Calculated properties

compound  system  functional  remark  (+1/0) charge transition level above the VBM of 4H-SiC [eV]
regular C-C bond with an additional F near the polar 4H-SiC/SiO₂ interface (model 4)  1.1 Å from the SiO₂/4H-SiC(0001) Si-face interface (interface 1), on the 4H-SiC side  r²SCAN  one site in one model; a metastable level in HSE06; the passivant doesn't stay bonded at the defect; the defect moves or rebonds away from this site; the same calculation in HSE06 missed its lab check  1.18